Computed values

| formula | case | functional | remark | result |
|---|---|---|---|---|
| structurally rearranged amorphous Si3N4 surface bearing NH2 and NH groups | one impact of a neutral 25 eV He atom, θ = 0°, aim point 0.1 Å from the topmost Si atom, impact parameters 0.60 Å to H at 0.7 Å above the top and 0.66 Å to N at the top, T = 0 K, depth positive below the host's topmost atom and negative above | r2SCAN molecular dynamics | one trajectory, not a mean; a learned potential made the glass | projectile–nearest-atom separation at 0.4 fs 2.79 angstrom; projectile–nearest-atom separation at 2.2 fs 2.16 angstrom; projectile–nearest-atom separation at 4.1 fs 1.54 angstrom; projectile–nearest-atom separation at 6 fs 1.01 angstrom; projectile–nearest-atom separation at 8.2 fs 0.88 angstrom; projectile–nearest-atom separation at 8.8 fs 0.98 angstrom |
| α-cristobalite SiO2(101) with 4.9 single silanols per nm² | band of the Si-O stretch of OH bonded to Si (mixed with the motion of the slab's own bonds; bend of OH bonded to Si; the higher in wavenumber of 2 such; 6 modes per cell) at the reacting site after the step Hf-O-H* + HfCl4 → Hf-O-HfCl3* + HCl (earlier: HfCl4 binds at O-H and loses Cl as HCl, then H2O replaces the grafted group's Cl with OH, releasing HCl (three times)), 1.6 nm² cell | rev-vdW-DF2 | the product may have lower forms | average length of the stretching bonds 1.633 angstrom |